Computed values

We ran r2SCAN+rVV10 on cluster of 3 Nb atoms on Ag(111) (most stable horizontal arrangement) and found that its r_min(Nb-Nb) within the cluster is 2.41 Å, its distance to the nearest surface Ag atom is 2.82 Å, its net Bader charge of the cluster is 1.07 e, its cluster-projected net spin moment, Hirshfeld scheme is 0.0 μB and its adhesion energy relative to the free cluster frozen in its supported geometry (positive = bound) is 6.07 eV.
When a 2-atom Nb cluster on TiN(111) terminated by a complete F layer at the positions of the next N layer (most stable structure found, including reactions with the surface) is calculated with r2SCAN+rVV10 (remark: it reacts with the surface, and a lower structure may well be missing; an idealized termination), the r_min(Nb-Nb) within the cluster is 2.41 Å, the distance to the nearest surface F atom is 1.97 Å, the net Bader charge of the cluster is 1.22 e, the cluster-projected net spin moment, Hirshfeld scheme is 0.0 μB and the adhesion energy relative to the free cluster frozen in its supported geometry (positive = bound) is 4.92 eV.
When a 6-atom Nb cluster on hydroxylated α-Al2O3(0001), with 15.3 bridging OH per nm² (most stable horizontal arrangement) is calculated with r2SCAN+rVV10 (remark: the program warned about an electronic state; the flat form isn't level), the r_min(Nb-Nb) within the cluster is 2.25 Å, the distance to the nearest surface H atom is 2.16 Å, the net Bader charge of the cluster is 0.56 e, the cluster-projected net spin moment, Hirshfeld scheme is 0.1 μB and the adhesion energy relative to the free cluster frozen in its supported geometry (positive = bound) is 4.09 eV.
When Nb_4/ML-MoSe2 (ML = monolayer) (minimum-energy piled-up or vertical arrangement) is calculated with r2SCAN+rVV10, the r_min(Nb-Nb) within the cluster is 2.42 Å, the distance to the nearest surface Se atom is 2.44 Å, the net Bader charge of the cluster is 1.92 e, the cluster-projected net spin moment, Hirshfeld scheme is 0.3 μB and the adhesion energy relative to the free cluster frozen in its supported geometry (positive = bound) is 4.55 eV.
We ran r2SCAN+rVV10 on the TiC(100)-supported Nb_4 cluster (bare support) (most stable horizontal arrangement) and found that its r_min(Nb-Nb) within the cluster is 2.54 Å, its distance to the nearest surface C atom is 2.01 Å, its net Bader charge of the cluster is 1.29 e, its cluster-projected net spin moment, Hirshfeld scheme is 0.0 μB and its adhesion energy relative to the free cluster frozen in its supported geometry (positive = bound) is 12.10 eV.
When a 6-atom Nb nanocluster on the clean (10-10) face of wurtzite-type ZnO (minimum-energy piled-up or vertical arrangement) is calculated with r2SCAN+rVV10, the r_min(Nb-Nb) within the cluster is 2.32 Å, the distance to the nearest surface O atom is 2.11 Å, the net Bader charge of the cluster is 2.85 e, the cluster-projected net spin moment, Hirshfeld scheme is 0.2 μB and the adhesion energy relative to the free cluster frozen in its supported geometry (positive = bound) is 9.57 eV.